Relaxed structures from a DFT study of these cases:
- interstitial C in Au (Fm-3m)
- a neutral Au vacancy in Au (Fm-3m)
- C trapped at a vacancy in Au (Fm-3m)
- C migration by the interstitial mechanism in Au (Fm-3m)

They can include metastable forms, forms that only their symmetry keeps from distorting, and reference structures, such as a clean host or a free molecule. Many lattices were held, and may come from another functional. Learned potentials proposed many of the starting structures, and made any amorphous part.

A supercell (108 Au and 1 C atoms), relaxed in r2SCAN:
109
Lattice="0 -12.3806 0 -12.3806 0 0 0 0 -12.3806" pbc="T T T"
Au -12.374 -12.374 -12.374
Au -6.196 -6.197 -12.374
Au -8.109 -10.455 -10.454
Au -10.457 -8.12 -10.459
Au -4.119 -10.326 -10.326
Au -0.03 -10.322 -10.322
Au -6.16 -8.249 -10.322
Au -2.07 -8.245 -10.326
Au -8.25 -6.161 -10.324
Au -4.121 -6.181 -10.319
Au -0.058 -6.133 -10.34
Au -10.326 -4.12 -10.326
Au -6.18 -4.123 -10.319
Au -2.078 -4.112 -10.325
Au -8.245 -2.07 -10.326
Au -4.11 -2.081 -10.324
Au -0.009 -2.068 -10.319
Au -6.128 -0.061 -10.339
Au -10.321 -0.027 -10.322
Au -2.068 -0.011 -10.319
C -9.285 -9.288 -9.286
Au -10.323 -6.161 -8.25
Au -2.067 -6.181 -8.252
Au -0.01 -4.123 -8.253
Au -6.18 -2.068 -8.252
Au -4.122 -0.01 -8.252
Au -6.16 -10.321 -8.247
Au -2.07 -10.326 -8.245
Au -4.119 -8.245 -8.245
Au -0.028 -8.249 -8.248
Au -6.131 -6.131 -8.233
Au -8.245 -4.119 -8.245
Au -4.11 -4.112 -8.248
Au -10.326 -2.071 -8.245
Au -2.079 -2.08 -8.247
Au -0.059 -0.06 -8.232
Au -8.248 -0.03 -8.247
Au -10.455 -10.457 -8.113
Au -8.119 -8.11 -8.116
Au -6.196 -12.374 -6.197
Au -8.248 -10.322 -6.161
Au -4.122 -10.319 -6.18
Au -2.068 -8.253 -6.18
Au -10.321 -8.249 -6.16
Au -12.374 -6.197 -6.197
Au -4.105 -6.175 -6.174
Au -10.319 -4.122 -6.18
Au -6.174 -4.105 -6.174
Au -2.061 -4.129 -6.183
Au -8.252 -2.069 -6.18
Au -4.129 -2.062 -6.183
Au -0.016 -2.086 -6.175
Au -2.085 -0.017 -6.174
Au -0.058 -10.339 -6.132
Au -6.134 -8.232 -6.134
Au -8.232 -6.13 -6.13
Au -10.339 -0.059 -6.13
Au -10.325 -10.326 -4.119
Au -6.18 -10.319 -4.122
Au -2.079 -10.325 -4.112
Au -0.01 -8.252 -4.122
Au -8.245 -8.245 -4.119
Au -4.112 -8.247 -4.112
Au -10.319 -6.181 -4.122
Au -6.174 -6.174 -4.104
Au -2.061 -6.183 -4.13
Au -8.248 -4.111 -4.11
Au -4.122 -4.122 -4.122
Au -0.008 -4.13 -4.13
Au -10.324 -2.079 -4.111
Au -6.183 -2.062 -4.129
Au -2.069 -2.07 -4.122
Au -8.252 -0.01 -4.122
Au -4.129 -0.009 -4.13
Au -0.017 -0.017 -4.104
Au -8.245 -10.326 -2.07
Au -4.111 -10.325 -2.08
Au -0.01 -10.319 -2.068
Au -6.18 -8.252 -2.068
Au -10.326 -8.245 -2.07
Au -2.08 -8.247 -2.08
Au -8.252 -6.18 -2.068
Au -4.13 -6.183 -2.062
Au -0.017 -6.174 -2.087
Au -10.325 -4.111 -2.079
Au -6.183 -4.129 -2.061
Au -2.069 -4.122 -2.07
Au -8.247 -2.079 -2.079
Au -4.121 -2.07 -2.069
Au -0.007 -2.061 -2.061
Au -10.319 -0.01 -2.067
Au -6.173 -0.017 -2.086
Au -2.061 -0.008 -2.062
Au -6.131 -10.339 -0.059
Au -0.06 -8.232 -0.06
Au -10.339 -6.133 -0.058
Au -8.232 -0.058 -0.058
Au -10.321 -10.322 -0.029
Au -2.068 -10.319 -0.011
Au -4.122 -8.252 -0.011
Au -8.248 -8.249 -0.029
Au -2.086 -6.174 -0.017
Au -8.252 -4.122 -0.01
Au -4.129 -4.13 -0.008
Au -0.016 -4.105 -0.017
Au -10.319 -2.067 -0.009
Au -6.174 -2.086 -0.017
Au -2.06 -2.062 -0.008
Au -4.104 -0.017 -0.017

A supercell (107 Au and 1 C atoms), relaxed in r2SCAN:
108
Lattice="0 -12.3806 0 -12.3806 0 0 0 0 -12.3806" pbc="T T T"
Au -12.324 -10.296 -10.297
Au -8.297 -10.307 -10.308
Au -4.139 -10.324 -10.323
Au -6.198 -8.251 -10.316
Au -2.066 -8.259 -10.323
Au -10.313 -8.245 -10.316
Au -12.376 -6.191 -10.296
Au -8.252 -6.191 -10.302
Au -4.134 -6.19 -10.32
Au -10.313 -4.137 -10.316
Au -6.198 -4.13 -10.315
Au -2.065 -4.121 -10.323
Au -12.323 -2.085 -10.295
Au -8.297 -2.074 -10.307
Au -4.139 -2.059 -10.322
Au -10.371 0 -10.349
Au -6.273 -0.001 -10.28
Au -1.896 -0.001 -10.291
Au -6.198 -10.316 -8.251
Au -2.065 -10.324 -8.259
Au -4.123 -8.26 -8.259
Au -6.183 -6.191 -8.251
Au -2.08 -6.191 -8.256
Au -4.123 -4.122 -8.259
Au -6.198 -2.066 -8.251
Au -2.065 -2.058 -8.259
Au -4.132 0 -8.28
Au -10.313 -10.316 -8.244
Au -8.246 -8.249 -8.248
Au -0.012 -8.235 -8.235
Au -10.312 -6.191 -8.246
Au -8.246 -4.134 -8.248
Au -0.012 -4.147 -8.235
Au -10.312 -2.065 -8.244
Au -12.361 0 -8.213
Au -8.269 0 -8.226
Au -12.376 -10.296 -6.19
Au -8.252 -10.303 -6.19
Au -4.134 -10.321 -6.19
Au -6.182 -8.251 -6.191
Au -2.08 -8.257 -6.19
Au -10.312 -8.246 -6.191
Au -8.249 -6.191 -6.191
Au -4.134 -6.191 -6.19
Au -0.01 -6.191 -6.191
Au -10.311 -4.136 -6.191
Au -6.182 -4.131 -6.19
Au -2.08 -4.125 -6.19
Au -12.376 -2.086 -6.19
Au -8.252 -2.079 -6.19
Au -4.134 -2.06 -6.19
Au -10.31 0 -6.19
Au -6.185 0 -6.19
Au -2.073 0 -6.19
Au -12.362 0 -4.167
Au -8.269 0 -4.155
Au -10.313 -10.316 -4.136
Au -6.197 -10.316 -4.13
Au -2.066 -10.324 -4.121
Au -4.123 -8.26 -4.121
Au -8.246 -8.249 -4.133
Au -0.013 -8.235 -4.146
Au -10.311 -6.191 -4.135
Au -6.182 -6.191 -4.13
Au -2.08 -6.191 -4.125
Au -8.246 -4.134 -4.133
Au -4.123 -4.122 -4.121
Au -0.012 -4.147 -4.146
Au -10.312 -2.065 -4.137
Au -6.198 -2.066 -4.13
Au -2.065 -2.058 -4.122
Au -4.132 -0.001 -4.1
Au -12.324 -10.296 -2.084
Au -8.296 -10.308 -2.073
Au -4.139 -10.324 -2.057
Au -6.198 -8.251 -2.065
Au -2.066 -8.259 -2.058
Au -10.313 -8.245 -2.065
Au -12.376 -6.191 -2.085
Au -8.252 -6.191 -2.079
Au -4.134 -6.19 -2.06
Au -10.312 -4.137 -2.066
Au -6.198 -4.13 -2.065
Au -2.065 -4.122 -2.057
Au -12.323 -2.085 -2.086
Au -8.297 -2.074 -2.074
Au -4.139 -2.058 -2.058
Au -6.273 -0.001 -2.1
Au -1.897 -0.001 -2.09
Au -10.371 0 -2.033
Au -10.371 -10.349 -0.001
Au -6.272 -10.281 0
Au -1.899 -10.291 -0.001
Au -4.132 -8.28 0
Au -12.362 -8.214 0
Au -8.269 -8.227 0
Au -10.31 -6.192 -0.001
Au -6.185 -6.191 0
Au -2.073 -6.19 0
Au -12.361 -4.168 0
Au -8.269 -4.156 0
Au -4.131 -4.1 0
Au -6.274 -2.102 0
Au -1.893 -2.09 0
Au -10.371 -2.033 0
Au -8.313 0 0
Au -4.381 -0.003 0.001
C -2.318 -0.001 0

A supercell (107 Au and 1 C atoms), relaxed in r2SCAN:
108
Lattice="0 -12.3806 0 -12.3806 0 0 0 0 -12.3806" pbc="T T T"
Au -4.131 -8.246 -12.379
Au -2.071 -6.186 -12.379
C -11.34 -11.357 -11.409
Au -8.233 -10.315 -10.326
Au -4.132 -10.309 -10.309
Au -10.313 -8.228 -10.317
Au -6.189 -8.246 -10.316
Au -2.112 -8.205 -10.299
Au -8.247 -6.185 -10.32
Au -4.141 -6.176 -10.31
Au -0.008 -6.185 -10.31
Au -10.312 -4.135 -10.302
Au -6.179 -4.138 -10.312
Au -2.072 -4.128 -10.316
Au -8.203 -2.114 -10.3
Au -4.132 -2.07 -10.319
Au -0.003 -2.084 -10.326
Au -6.182 -0.005 -10.302
Au -2.09 -0.005 -10.317
Au -0.121 -10.198 -10.201
Au -10.187 -0.131 -10.194
Au -8.264 -8.266 -8.261
Au -2.052 -2.054 -8.26
Au -4.127 -12.379 -8.246
Au -10.312 -10.321 -8.227
Au -6.193 -10.317 -8.243
Au -2.107 -10.297 -8.2
Au -4.148 -8.241 -8.237
Au -0.019 -8.21 -8.201
Au -10.319 -6.191 -8.246
Au -6.196 -6.191 -8.245
Au -2.076 -6.169 -8.238
Au -8.24 -4.145 -8.236
Au -4.126 -4.122 -8.246
Au 0 -4.124 -8.243
Au -10.297 -2.109 -8.195
Au -6.172 -2.077 -8.236
Au -12.377 -0.007 -8.227
Au -8.209 -0.019 -8.196
Au -8.255 -10.324 -6.169
Au -4.138 -10.312 -6.173
Au 0 -10.317 -6.167
Au -10.317 -8.245 -6.188
Au -6.197 -8.248 -6.193
Au -2.075 -8.242 -6.166
Au -8.25 -6.19 -6.189
Au -4.132 -6.184 -6.183
Au -0.005 -6.18 -6.174
Au -10.31 -4.14 -6.179
Au -6.191 -4.126 -6.181
Au -2.068 -4.12 -6.193
Au -12.374 -2.063 -6.168
Au -8.248 -2.068 -6.154
Au -4.128 -2.067 -6.188
Au -10.315 -0.003 -6.155
Au -6.178 -0.006 -6.179
Au -2.073 0 -6.187
Au -8.245 -8.248 -4.15
Au -2.069 -2.072 -4.15
Au -10.31 -10.353 -4.08
Au -6.184 -10.319 -4.143
Au -2.059 -10.323 -4.124
Au -12.374 -8.258 -4.124
Au -4.125 -8.249 -4.127
Au -10.309 -6.168 -4.142
Au -6.192 -6.181 -4.132
Au -2.067 -6.192 -4.127
Au -12.378 -4.134 -4.143
Au -8.258 -4.1 -4.113
Au -4.135 -4.124 -4.132
Au -6.217 -2.059 -4.113
Au -10.316 -2.024 -4.084
Au -12.345 -0.006 -4.08
Au -8.293 -0.001 -4.084
Au -4.149 -0.008 -4.142
Au -12.357 -10.34 -2.092
Au -8.206 -10.316 -2.131
Au -4.131 -10.319 -2.076
Au -2.059 -8.258 -2.054
Au -10.293 -8.196 -2.128
Au -6.163 -8.23 -2.08
Au -12.378 -6.186 -2.076
Au -8.241 -6.162 -2.082
Au -4.126 -6.191 -2.068
Au -2.087 -4.154 -2.08
Au -10.316 -4.112 -2.069
Au -6.193 -4.124 -2.07
Au -4.155 -2.076 -2.082
Au -0.002 -2.111 -2.131
Au -6.205 -0.001 -2.069
Au -2.121 -0.024 -2.129
Au -8.317 -2.001 -2.044
Au -10.174 -10.217 -0.205
Au -0.1 -0.144 -0.206
Au -8.261 -12.375 -0.029
Au -6.188 -10.311 -0.013
Au -2.084 -10.322 -0.012
Au -12.376 -8.234 -0.012
Au -8.204 -8.208 -0.028
Au -10.307 -6.18 -0.012
Au -6.184 -6.17 -0.005
Au -8.257 -4.109 -0.006
Au -4.146 -4.133 -0.005
Au -0.007 -4.129 -0.012
Au -10.323 -2.057 -0.028
Au -6.208 -2.06 -0.006
Au -2.109 -2.113 -0.028
Au -4.137 -0.011 -0.012
